Calculated properties

compound & symmetry & functional & result \\
\hline
Pt$_2$CoV$_2$ & C2/m & r²SCAN & volume 13.7 Å³ per atom \\
BiTl$_3$S$_3$ & P2$_1$/m & r2SCAN+rVV10 & energy of formation -0.47 eV per atom \\